Computed values

the gas-phase protolysis W((CH3)3CN)2(N(CH3)2)2 + HCOOH → W((CH3)3CN)2(N(CH3)2)(HCOO) + HN(CH3)2 | ωB97X-D3(BJ) | length of the new tungsten–oxygen bond in the first reaction product 2.07 Å | Mayer bond order (MBO) of the newly formed W–O bond in the first product 0.88 | Hirshfeld atomic charge of tungsten in product 1 0.67 e | newly formed H–N bond distance in product 2 1.01 Å | Mayer bond order of the second product's new hydrogen–nitrogen bond 0.98